Calculated properties

## hafnium titanium vanadium oxide HfTi2VO8 (Cm, No. 8), neutral O vacancy (site 8 of 8), cell size N_atoms = 36
DFT-PBEsol results
computed occupied-unoccupied gap: 0.000 eV

## low cordierite Mg2Al4Si5O18, neutral Al vacancy (site 2 of 2), cell size N_atoms = 58
evGW0@r²SCAN results
computed occupied-unoccupied gap: 3.018 eV